Within BEEF-vdW, on RPBE's structures, the (01-15) surface plane of Li3Au2In3 in R3m is found to have a ΔE_COOH* (BEEF-vdW) of -1.15 eV. Within BEEF-vdW, on RPBE's structures, the (010) surface plane of Cu3Sn in Cmcm is found to have a ΔE_COOH* (BEEF-vdW) of 0.09 eV, a BEEF-vdW adsorption energy difference (COOH minus HCOO) of 1.12 eV and a ΔE_HCOO* (BEEF-vdW) of -1.03 eV.